First-principles data

Crystal & Functional & E − E$_{rocksalt}$ [meV/atom] \\
\hline
zinc-blende SrO & PBEsol & 183.1 \\